Computed values

Q: What does r2SCAN+rVV10 give for the reaction O-H* + HfCp(NMe2)3 → O-Hf(C5H5)(NMe2)2* + HNMe2 (HfCp(NMe2)3 = (cyclopentadienyl)tris(dimethylamido)hafnium) at a full inhibitor layer of butanoic acid (bound by nPrCOOH + OH* → C4H7O2* + H2O; 5.0 per nm²) on amorphous HfO2 with 6.7 OH per nm² (1.19 nm² cell) (remark: not checked against measurements; from a constrained structure, not a true saddle; one patch of a glass that a learned potential made)?
A: The E_TS relative to the separated reactants is 7.77 eV, the barrier height measured from the adsorbed state is 8.55 eV and the shift of the transition-state energy by the inhibitor, inhibited less uninhibited surface, each at its best site is 9.50 eV.